* Tl2SiCl6 (Fm-3m): r2SCAN+rVV10 net magnetic moment μ 0.00 Bohr magnetons per atom
* Cs2CrVBr6 (I4/mmm): r2SCAN+U+rVV10 net magnetic moment μ 0.00 Bohr magnetons per atom
* LiGaTiS4 (I-4): DFT-r2SCAN net magnetic moment μ 0.00 Bohr magnetons per atom
* LaPtAl4Ge2 (R-3m): r2SCAN+rVV10 net magnetic moment μ 0.00 Bohr magnetons per atom
* NaMnP (P4/nmm): r2SCAN+rVV10 net magnetic moment μ 0.00 Bohr magnetons per atom
* Li4CeSn2 (R-3m): DFT (LDA) net magnetic moment μ 0.00 Bohr magnetons per atom
* SrBiO3 (R3): DFT-r2SCAN net magnetic moment μ 0.00 Bohr magnetons per atom
* NaZn4N3 (P-3m1): DFT-r2SCAN net magnetic moment μ 0.00 Bohr magnetons per atom
* SrCaHg (Pnma): DFT-HSE06 net magnetic moment μ 0.14 Bohr magnetons per atom
* BiInSe2S (R3m): r2SCAN+rVV10 net magnetic moment μ 0.00 Bohr magnetons per atom
* ThCoGe3 (I4mm): DFT-PBEsol net magnetic moment μ 0.00 Bohr magnetons per atom
* Ca3O2Te (P-3m1): DFT-r2SCAN net magnetic moment μ 0.00 Bohr magnetons per atom
* calcium silicon nitride (P4_12_12): DFT-r2SCAN net magnetic moment μ 0.00 Bohr magnetons per atom
* VWP2 (P6_3/mmc): DFT-r2SCAN net magnetic moment μ 0.00 Bohr magnetons per atom
* Na2MnTeO6 (R3): r2SCAN+U (remark: the magnetic order is undecided) net magnetic moment μ 0.30 Bohr magnetons per atom
* Ni2SiP3 (P21): DFT-PBEsol net magnetic moment μ 0.00 Bohr magnetons per atom
* Tl2MnVI6 (Fm-3m): r2SCAN+rVV10 net magnetic moment μ 0.80 Bohr magnetons per atom
* PtRuO4 (Cmmm): DFT-r2SCAN net magnetic moment μ 0.00 Bohr magnetons per atom
* Ta2Be2Ge (P4/mbm): DFT-r2SCAN net magnetic moment μ 0.00 Bohr magnetons per atom
* Nb5VTe4 (P4/mmm): r2SCAN+rVV10 (remark: the magnetic order is undecided) net magnetic moment μ 0.00 Bohr magnetons per atom
* (C3H9S)2(B12H12) (R-3): r2SCAN+rVV10 net magnetic moment μ 0.00 Bohr magnetons per atom
* lutetium phosphate (I-42m): DFT-r2SCAN net magnetic moment μ 0.00 Bohr magnetons per atom
* Eu2SnCl6 (P-3m1): r2SCAN+rVV10 (remark: the magnetic order is undecided) net magnetic moment μ 1.56 Bohr magnetons per atom
* RbAs4O6Br (P6/mmm): r2SCAN+rVV10 net magnetic moment μ 0.00 Bohr magnetons per atom
* ScAu2Be2 (I4/mmm): DFT-r2SCAN net magnetic moment μ 0.00 Bohr magnetons per atom
* HfTiMo (Imma): DFT-r2SCAN net magnetic moment μ 0.00 Bohr magnetons per atom
* TiO2(B) (C2/m): DFT-r2SCAN net magnetic moment μ 0.00 Bohr magnetons per atom
* LiCa2Tl (Fm-3m): DFT-r2SCAN net magnetic moment μ 0.00 Bohr magnetons per atom
* LuCuTe2 (P2_1/m): r2SCAN+rVV10 net magnetic moment μ 0.00 Bohr magnetons per atom
* Y3Ru3GeAs2 (P-62m): DFT-r2SCAN (remark: the magnetic order is undecided) net magnetic moment μ 0.02 Bohr magnetons per atom
* LiBrO3·H2O (Cm): rev-vdW-DF2 net magnetic moment μ 0.00 Bohr magnetons per atom
* LaAg(IO3)4 (Cc): r2SCAN+D4 net magnetic moment μ 0.00 Bohr magnetons per atom